LDA run on CdZn₂SeTe₂ (P2, monoclinic), +2.4% uniaxial deformation along [010], cell otherwise fixed finished: strain energy per atom = 4.374 meV atom⁻¹, uniaxial stress σ (positive in tension) = 2.334 GPa
PBEsol run on Mg7Se2Te5 (R3m), +3.6% shear strain between [11-20] and [0001] finished: strain energy per atom = 1.321 meV atom⁻¹, stress in shear = 0.378 GPa
r2SCAN run on In₅As₂Sb₃ (Imm2, orthorhombic), (001) biaxial strain, ε = -1.5% finished: strain energy per atom = 3.174 meV atom⁻¹, avg. in-plane stress (+ = tension) = -1.065 GPa
PET-OMat-S (machine-learned potential) run on Cr3Si (Pm-3n), -3.6% biaxial strain in the (001) plane, other dimensions held finished: strain energy per atom = 61.85 meV atom⁻¹, avg. in-plane stress (+ = tension) = -26.24 GPa
r2SCAN+D3(BJ)-ATM run on CdCN₂ (cadmium cyanamide) (R3̄m, rhombohedral), (0001) biaxial strain, ε = -1% finished: strain energy per atom = 1.134 meV atom⁻¹, avg. in-plane stress (+ = tension) = -1.404 GPa
LDA run on GaAl2As2Sb (Imm2), +3.6% biaxial strain in the (010) plane, other dimensions held finished: strain energy per atom = 28.93 meV atom⁻¹, avg. in-plane stress (+ = tension) = 5.104 GPa
rev-vdW-DF2 run on Pt₂AgAu (P2/m, monoclinic), (001) biaxial strain, ε = +2% (remark: doubtful) finished: strain energy per atom = 11.97 meV atom⁻¹
PET-OMat-S+D3(BJ) (machine-learned potential) run on MgVI₄ (R3̄m, rhombohedral), +3.6% uniaxial strain parallel to [112̄0] finished: strain energy per atom = 6.234 meV atom⁻¹, uniaxial stress σ (positive in tension) = 1.666 GPa
r2SCAN run on BiCuSeO (P4/nmm, tetragonal), (001) biaxial strain, ε = -1.5% finished: strain energy per atom = 3.825 meV atom⁻¹, avg. in-plane stress (+ = tension) = -2.415 GPa
MACE-MPA-0+D3(BJ) (machine-learned potential) run on 27R-SiC (R3m), +0.8% biaxial strain in the (0001) plane finished: strain energy per atom = 2.382 meV atom⁻¹, avg. in-plane stress (+ = tension) = 4.549 GPa
Stillinger-Weber (force field) run on CdZn₃S₃Te (P3m1, trigonal), -1.5% uniaxial strain parallel to [11̄00] finished: strain energy per atom = 2.065 meV atom⁻¹, uniaxial stress σ (positive in tension) = -1.868 GPa
PBEsol run on alpha-PbO2-type tin dioxide (Pbcn, orthorhombic), ε_biax = +2.4% in the (001) plane, all other strains zero finished: strain energy per atom = 16.54 meV atom⁻¹, avg. in-plane stress (+ = tension) = 8.720 GPa